crystal, symmetry, case, method, remark, result, expt.
AuZr8(1 0 0) surface, I4/mmm, film thickness 9.5 Å, mBEEF, -, work function 3.38 eV, -
Ga4P3As, I-42m, -, WC, -, calculated widest gap near the Fermi level 1.377 eV; calculated gap between filled and empty levels 1.377 eV, "GaP0.75As0.25 (alloy, F-43m): band gap 2.12 eV (300 K, indirect, single-crystal epitaxial film, optical measurement)"
CdBeSSe(11-20) surface, P3m1, film thickness 5.7 Å, DFT (PBEsol), -, electron affinity 3.78 eV, -
Al3InZn4Sr2, P-4m2, "neutral Sr self-interstitial, 30-atom simulation cell, with respect to the elemental phases", r2SCAN+D3(BJ)-ATM, doubtful, formation energy 3.38 eV, -